DFT results

Crystal; Symmetry; Case; Theory; Result
half-Heusler TiPtSn; #216; +3% (001) biaxial strain; DFT-PBEsol; lowest optical-branch frequency at the BZ center (negative for an imaginary mode) 172.1 cm^-1
GeSi7; #215; uniaxial strain ∥ [111]: +2%; DFT-PBE; "strain energy 4.265 meV per atom; uniaxial stress (tension positive) 3.318 GPa"